When F_O-La_Hf in monoclinic HfO2 (charge -1, spin 1/2, on the O site with 3 Hf at a mean 2.08 Å, about C1 symmetry, nucleus: Hf with 7 O at 2.07 to 2.25 Å, 3.17 Å from the atom with the most spin) is calculated with HSE (remark: hardly checked against measurements for such a metal; this charge is never the stable one; the orbital term is left out, and may be large; the isotropic part lacks core polarization), the principal component of A(¹⁷⁷Hf) with the smallest absolute value is -6.63 MHz, the hafnium-177 hyperfine interaction tensor eigenvalue with the middle absolute value is -24.5 MHz and the ¹⁷⁷Hf principal hyperfine coupling constant (largest in magnitude) is -27.3 MHz. We ran HSE on Ga_Si-P_Si in low quartz (SiO2) (most stable configuration of each charge state) (remark: not checked against measurements) and found that its ε(1+/0) − E_v is 0.48 eV, its pressure coefficient of the energy separation from the VBM up to the (+1/0) level is 7 meV/GPa and its linear pressure coefficient of E_CBM − ε(+1/0) is 98 meV/GPa.